At the ωB97X-D3(BJ) level, the transition state of the gas-phase ligand exchange MoO2F2 + SiH2I2 → MoO2FI + SiH2FI (singlet path) shows an abs(ν_imag) of 121 cm^-1 and a Hirshfeld charge of the first reactant fragment of -0.09 e.

At the ωB97X-D3(BJ) level, the transition state of the gas-phase protolysis MoI4 + (CH3)2NNH2 → Mo(CH3N(CH3)NH)I3 + HI (triplet path) shows an abs(ν_imag) of 21 cm^-1, a Hirshfeld charge of the first reactant fragment of -0.42 e and a summed atomic spin populations Σρ_spin of the reactant 1 fragment of 1.94.

At the ωB97X-D3(BJ) level, the transition state of the gas-phase ligand exchange Ru(CH2CHCH2)2(cod) + Al(CH3)3 → Ru(CH2CHCH2)(CH3)(cod) + Al(CH2CHCH2)(CH3)2 (singlet path, step 1 of 2; cod: 1,5-cyclooctadiene) shows an abs(ν_imag) of 104 cm^-1 and a Hirshfeld charge of the first reactant fragment of 0.15 e.

According to ωB97X-D3(BJ), the transition state of the gas-phase ligand exchange Sn(CH3)4 + BH3 → SnH(CH3)3 + BH2CH3 (singlet path) has an abs(ν_imag) of 292 cm^-1, a tin–boron interatomic distance for the additional bond joining the reactants of 2.72 Å, a Mayer bond order of the additional Sn–B bond between the two reactants of 0.15 and a Hirshfeld charge of the first reactant fragment of 0.25 e.

According to ωB97X-D3(BJ), the transition state of the gas-phase protolysis Ru(C2H5)Cp(CO)2 + CH3SH → Ru(CH3S)Cp(CO)2 + C2H6 (singlet path) has an abs(ν_imag) of 942 cm^-1, a ruthenium–hydrogen interatomic distance for the additional bond joining the reactants of 1.91 Å, a Mayer bond order of the additional Ru–H bond between the two reactants of 0.19 and a Hirshfeld charge of the first reactant fragment of 0.46 e.

At the ωB97X-D3(BJ) level, the transition state for the gas-phase abstraction reaction B(CH₃)₃ + CF₃ → B(CH₂)(CH₃)₂ + CHF₃ (on the doublet surface) shows an abs(ν_imag) of 1546 cm^-1, a Hirshfeld charge of the first reactant fragment of 0.02 e and a summed atomic spin populations Σρ_spin of the reactant 1 fragment of 0.46.

At the ωB97X-D3(BJ) level, the activated complex through which CH₃OH oxidatively adds to MoBr₄ in the gas phase to yield MoH(CH₃O)Br₄ (on the singlet surface) (remark: spin-contaminated) shows an abs(ν_imag) of 952 cm^-1, a Hirshfeld charge of the first reactant fragment of 0.06 e and an absolute value of the total spin population summed over the first reactant's atoms of 0.30.

According to ωB97X-D3(BJ), the GeCl₃CH₂CH₃ + Zn(C₂H₅)₂ → GeCl₂(CH₂CH₃)₂ + Zn(C₂H₅)Cl ligand-exchange transition state in the gas phase (on the singlet surface) has an abs(ν_imag) of 118 cm^-1, a chlorine–zinc interatomic distance for the additional bond joining the reactants of 2.59 Å, a Mayer bond order of the additional Cl–Zn bond between the two reactants of 0.29 and a Hirshfeld charge of the first reactant fragment of -0.10 e.

At the ωB97X-D3(BJ) level, the MoF₆ + PH₃ → Mo(PH₂)F₅ + HF protolysis transition state in the gas phase (on the singlet surface) shows an abs(ν_imag) of 1176 cm^-1 and a Hirshfeld charge of the first reactant fragment of -0.28 e.

According to ωB97X-D3(BJ), the transition state of the gas-phase protolysis Pt(CH3O)(CH3)(cod) + CH3OH → Pt(CH3O)2(cod) + CH4 (singlet path; cod: 1,5-cyclooctadiene) has an abs(ν_imag) of 1421 cm^-1 and a Hirshfeld charge of the first reactant fragment of 0.20 e.

At the ωB97X-D3(BJ) level, the TaCl₅ + Ga(CH₃)₃ → Ta(CH₃)Cl₄ + Ga(CH₃)₂Cl ligand-exchange transition state in the gas phase (singlet PES, step 1/2) shows an abs(ν_imag) of 21 cm^-1 and a Hirshfeld charge of the first reactant fragment of 0.18 e.